LDA predicts that Ge1 Sb3 Se6 (space group No. 1) has an average DOS within approximately ±0.4 eV of the Fermi level of 0.484 states/eV per atom.
r²SCAN+D3(BJ)+SOC predicts that the (11-20) face of Pd2 Te3 (space group No. 148) (thickness t = 10.6 Å) has a work function of 5.00 eV.